DFT results

formula & space group & case & theory & result \\
\hline
Al4 Ni2 Rh1 & C2/m & - & r²SCAN & average DOS within approximately ±0.4 eV of the Fermi level 0.221 states/eV per atom \\
O2 Zr1 & P4$_2$/nmc & Zr-site Re, substitution level 1/16 & PBEsol & total spin moment per cell 1 μB \\